When a fluorine interstitial (F_i) in diamond cubic Si (defect charge -1, carrier-phonon scattering not included) is calculated with r2SCAN + T-matrix and Boltzmann transport (remark: this method missed its lab check on dopants that give free carriers), the κ_L at 300 K with 1 × 10¹⁷ defects/cm³ is 165 W/m-K, the κ_lat(300 K) at a defect concentration of 1×10¹⁸ cm⁻³ is 162 W/m-K, the phonon contribution to the thermal conductivity at 300 K with 1 × 10¹⁹ defects per cm³ is 148 W/m-K, the lattice thermal conductivity at 300 K for a defect concentration of 1 × 10²⁰ cm⁻³ is 105 W/m-K and the phonon thermal conductivity at 300 K and a defect density of 1 × 10²¹ cm⁻³ is 56.0 W/m-K.
We ran r2SCAN on an O atom (bonded to 1 In and 2 Ga; 3.94 Å from the defect) at interstitial H (charge +1; as a hydroxyl; nearest metals In at 2.5 Å, In at 2.8 Å, In at 2.9 Å, In at 3.1 Å and In at 3.1 Å) in amorphous In-Ga-Zn oxide (In:Ga:Zn = 3:1:1) (remark: such values missed their lab check; a learned potential made the glass) and found that its ¹⁷O NMR quadrupolar coupling parameter C_Q is 5.62 MHz and its EFG tensor asymmetry is 0.23.
We ran CCSD(T)//ωB97X-D3(BJ) on the formation of Mo(HCOO)(OH)F2 from MoO2F2 and HCHO via gas-phase addition (remark: not checked against measurements; its basis overbinds saddles with such heavy atoms, so the barrier is probably too low) and found that its enthalpy of the singlet transition state for step 1 of 2 relative to the separated reactants at 298 K is 43.4 kJ mol⁻¹.
When a free-standing (110) film of 8 cation layers cut from polar orthorhombic (Pca21) Hf0.5Zr0.5O2 (polar axis c, Hf and Zr in alternate planes, with 1 HCl taken up on each face per 37 Å² cell) is calculated with LDA on r2SCAN+rVV10 geometries (remark: not checked against measurements; sensitive to the arrangement of H), the magnitude of the vacuum-level step across the film is 0.00 eV.
When cubic YRuGa3 (Pm-3m) (crystal structure from r2SCAN) is calculated with PBEsol, the Fermi velocity averaged over the Fermi surface is 4.78 ×10⁵ m/s.
We ran r2SCAN molecular dynamics on the recoil ejection of F from the surface of α-quartz SiO2(0001) with 9.7 F per nm² (primary knock-on atom F in the topmost position, 1 F–Si bond to the slab, directed along the normal toward vacuum, 1.44 nm² cell, 0 K) (remark: not checked against measurements) and found that its estimated final outward KE of ejected F following a recoil of 8.681 eV is 0.21 eV and its estimated final outward KE of ejected F following a recoil of 10.11 eV is 2.03 eV.
We ran harmonic transition-state theory on r2SCAN+rVV10//rev-vdW-DF2 on the MoF5(a) + H(a) → MoF4(a) + HF(a) reaction on the Si-terminated (10-11) slab of hexagonal MoSi2 (remark: the same calculation in rev-vdW-DF2 missed its lab check on barriers; the surface itself rearranges) and found that its log10(k_f/s⁻¹) at 200 °C, per site at unit coverages is -8.6, its log10(k_f/s⁻¹) at 300 °C, per site at unit coverages is -4.7, its log10(k_f/s⁻¹) at 400 °C, per site at unit coverages is -1.9 and its log10 of the backward rate constant in site⁻¹ s⁻¹ at 300 °C and unit coverages is 5.1.
We ran rev-vdW-DF2 with spin-orbit coupling on a 5-layer stack of WS2 in AbA CaC BcB CaC AbA stacking (stacking listed bottom to top, anions in uppercase) (remark: not checked against measurements) and found that its energy of the conduction band bottom at 0.53 of the Γ-to-K line with the top-side vacuum level set to zero is -4.474 eV, its contribution of layer 1 from the bottom to the conduction band minimum is 5 %, its contribution of layer 2 from the bottom to the conduction band minimum is 22 %, its contribution of layer 3 from the bottom to the conduction band minimum is 44 %, its contribution of layer 4 from the bottom to the conduction band minimum is 22 % and its contribution of layer 5 from the bottom to the conduction band minimum is 5 %.
We ran rev-vdW-DF2 on the band of the skeletal bend at N bonded to two C and two Ru (mixed with the antisymmetric Ru-N stretch of N bonded to two C and two Ru; skeletal bend at Ru bonded to N and 9 Ru; the 2nd highest in wavenumber of 3 such; one mode per cell) at the reacting site before the step NMe2* + H* → HNMe2 (earlier: HNMe2 dissociates at a bond to H) on adsorbate-free Ru(0001) (1.0 nm² per periodic cell) (remark: such values missed their lab check in r2SCAN+rVV10) and found that its harmonic normal-mode frequency is 417 cm⁻¹.
We ran r2SCAN on an extra Al atom in amorphous In2O3 (charge +3, mean over cells) (remark: not checked against measurements; a learned potential made the glass) and found that its energy barrier to migrate 10 Å from the most stable site is 3.17 eV.
When the band of the symmetric N-H stretch of NH2 bonded to Mo (one mode per cell) at the reacting site after the step N-MoF5* + NH3 → N-MoF4(NH2)* + HF (earlier: MoF6 binds at N-H and loses F as HF; one surface proton had also moved) on β-Si3N4(0001) surface terminated with 6.0 NH2 and 6.0 NH per nm² (1.5 nm² per periodic cell) is calculated with r2SCAN+rVV10 (remark: not checked against measurements; the product may have lower forms), the per-cell infrared absorption intensity for light polarized normal to the surface is 18 km/mol.
When substitutional Si_(1−x)N_x (Fd-3m, x = 3.12%, [N] = 1.5×10²¹ cm⁻³) (non-SOC calculation, ordered array of charge-neutral dopants, undoped r2SCAN cell parameters, dopant point group 3m) is calculated with LAK on r2SCAN geometries (remark: not checked against measurements; another form is close in energy, and other methods may prefer it), the calculated majority-spin in-gap impurity band centroid above the valence band edge is 0.17 eV, the calculated energy of the in-gap impurity band bottom in the majority-spin channel with respect to the valence band edge is 0.00 eV, the calculated energy from the top of the valence band to the top of the majority-spin impurity band within the bandgap is 0.30 eV, the occupancy of the majority-spin in-gap impurity band is 100 %, the dopant (N) contribution to the spin-majority defect band in the gap is 14 % and the contribution of the atoms neighboring N to the majority-spin in-gap impurity band is 39 %.